Calculations on an O atom (bonded to 3 Ga; 2.93 Å from the defect) at an O vacancy holding one H (charge +1; as H on metal; the missing O was bonded to 3 Ga; nearest metals Ga at 1.9 Å, Ga at 1.9 Å, Ga at 2.2 Å, Ga at 3.2 Å and Ga at 3.4 Å) in amorphous Ga2O3 with DFT-r2SCAN (remark: such values missed their lab check; a learned potential made the glass) yield a quadrupole coupling C_Q of ¹⁷O of 6.64 MHz and a field-gradient asymmetry η of 0.18.
Calculations on an O atom (bonded to 4 Zn; 2.88 Å from the defect) at an O vacancy holding one H (charge +1; as H on metal; the missing O was bonded to 2 Ga and 2 Zn; nearest metals Ga at 1.8 Å, Ga at 1.9 Å, Zn at 2.5 Å, Zn at 2.7 Å and Zn at 3.3 Å) in amorphous In-Ga-Zn oxide (In:Ga:Zn = 1:1:4) with HSE06 on r2SCAN geometries (remark: such values missed their lab check; a learned potential made the glass; includes a lasting rearrangement of the glass; the sign means little, as η is near 1) yield a quadrupole coupling C_Q of ¹⁷O of -2.10 MHz.
Calculations on an O atom (bonded to 2 In and 2 Zn; 3.67 Å from the defect) at interstitial H (charge -1; as H on metal; nearest metals Zn at 1.6 Å, Zn at 1.7 Å, Zn at 2.7 Å, In at 2.9 Å and Zn at 3.2 Å) in amorphous In-Zn-O with In:Zn = 1:3 with LAK on r2SCAN geometries (remark: such values missed their lab check; a learned potential made the glass; usually not the lowest form at this charge; includes a lasting rearrangement of the glass) yield a quadrupole coupling C_Q of ¹⁷O of 1.44 MHz.
With DFT-r2SCAN, we obtain for an O atom (bonded to 2 In and 2 Zn at 2.00 to 2.13 Å) in amorphous In-Zn-O with In:Zn = 1:1 (pristine, quenched model 6) (remark: such values missed their lab check; a learned potential made the glass) a quadrupole coupling C_Q of ¹⁷O of 3.38 MHz and a field-gradient asymmetry η of 0.50.